{"formula": "AlCo2Ta2Ge (1 1 3) surface", "sg": "P-4m2", "xc": "r2SCAN", "workfunction [eV]": 4.45}
{"formula": "CoFe2 (01-12) surface", "sg": "P-3m1", "xc": "r2SCAN", "workfunction [eV]": 4.88}
{"formula": "Hf5Ge3", "sg": "P63/mcm", "case": "(11-22) surface", "xc": "r2SCAN", "workfunction [eV]": 3.84}
{"formula": "Fe7Mn2Si3 (1 0 -2) surface", "sg": "P21/m", "xc": "r2SCAN", "workfunction [eV]": 4.54}
{"formula": "CsCl-type InPd (1 1 1) surface", "xc": "LDA", "workfunction [eV]": 4.71}
{"formula": "Ga2Ni3Ge (0001) surface", "sg": "P63/mmc", "case": "different cut, spin-unpolarized", "xc": "r2SCAN", "workfunction [eV]": 4.64}
{"formula": "Zr5As3O (10-12) surface", "sg": "P63/mcm", "xc": "PBEsol", "workfunction [eV]": 3.51}
{"formula": "Ir6Ba2Na3B6 (0 0 1) surface", "sg": "I4/mmm", "case": "alternative termination", "xc": "r²SCAN+rVV10", "workfunction [eV]": 2.57}
{"formula": "Li4RhH4", "sg": "I4/m", "case": "(001) surface", "xc": "PBEsol", "workfunction [eV]": 3.14}
{"formula": "TaAl3N4 (11-20) surface", "sg": "P3m1", "xc": "r2SCAN", "workfunction [eV]": 3.87}
{"formula": "Al2Ni3Te2 (0001) surface", "sg": "R-3m", "case": "treated as non-magnetic", "xc": "PBEsol", "workfunction [eV]": 3.89}
{"formula": "BiSn2Pt3Hf2Lu (1 0 0) surface", "sg": "C2221", "xc": "r2SCAN", "workfunction [eV]": 3.73}
{"formula": "MgNi3N", "sg": "Pm-3m", "case": "(111) surface, no spin", "xc": "r2SCAN", "workfunction [eV]": 4.54}
{"formula": "CsLa3Al2Si2Te2", "sg": "R-3m", "case": "(0001) surface", "xc": "r²SCAN+rVV10", "workfunction [eV]": 0.95}
{"formula": "TlRh3O6", "sg": "Cmcm", "case": "(001) surface", "xc": "r2SCAN", "workfunction [eV]": 4.68}
{"formula": "Ti4C3N (01-18) surface", "sg": "R-3m", "xc": "LDA", "workfunction [eV]": 4.22}